DFT results

With r2SCAN, we obtain for BiRbCl₃F in #8 an ε_s of 11.

With r2SCAN, we obtain for CaHe₂TiF₆ in #225 an ε_s of 6.

With r2SCAN, we obtain for YCd₂SbO₆ in #146 (keeping the Cd₂YBiO₆ lattice) an ε_s of 17.

With PBEsol, we obtain for rubidium tellurate in #139 an ε_s of 15.

Calculations on AgCaSbO₄ in #82 with PBEsol (remark: doubtful) yield an ε_s of 10.

Calculations on Ba2SnPbO6 in R3 with PBEsol yield an ε_s of 14.

Calculations on ordered Mg₁.₅Zn₀.₅SiO₄ in #164 with PBEsol yield an ε_s of 10.

With r²SCAN+D3(BJ)-ATM, we obtain for OsRb₂O₂F₄ in #12 an ε_s of 7.

Calculations on CuInSiS4 in I-4 (+1% biaxial strain in the (001) plane) with PBEsol yield an ε_s of 10.

With r2SCAN, we obtain for GaNaFr₂Cl₅F in #107 an ε_s of 9.

With PBEsol, we obtain for In₂SSe₂ in #12 (remark: doubtful) an ε_s of 31.

Calculations on V₂ScYO₈ in #82 with PBEsol yield an ε_s of 21.